| Crystal | Symmetry | System | Method | Remark | Result |
|---|---|---|---|---|---|
| In2YbO4 | C2/m, no. 12 | sheared by +4.5% between the [0001] and [1-100] axes | DFT-PBEsol | 4f levels left out | hole eff. mass (directional harmonic avg.) 1.592 mₑ; strain energy per atom 2.944 meV per atom; shear stress τ 1.464 GPa |
| Mn4TiSc | P4/mmm, no. 123 | - | PET-OMat-S (machine-learned potential) | - | elastic stiffness constant C44 93.95 GPa; Poisson's ratio (Hill) 0.188; polycrystalline longitudinal sound velocity 5.827 km/s; polycrystalline transverse sound velocity 3.613 km/s; Debye temperature from elastic wave velocities 500.6 K |